triply charged cation [Mn(NH3)4(H2O)2]³⁺ in water, octahedron, 2S+1 = 5
functional: B3LYP-D4/C-PCM with 12 explicit outer waters
average bond distance between manganese and ammine nitrogen: 2.044 Å
mean Mn–O(water) bond distance: 2.235 Å
number of hydrogen bonds accepted from the solute by outer-shell water molecules: 12
nHB accepted from outer-shell waters: 1